Computed values

PbZnCd2SSe3 (Pm, no. 6) / AM05 (remark: doubtful: it includes the strain energy of another functional's geometry) / mixing enthalpy with respect to Pmm2 PbCd3SSe3 and Pmm2 PbZn3SSe3 1.234 meV per atom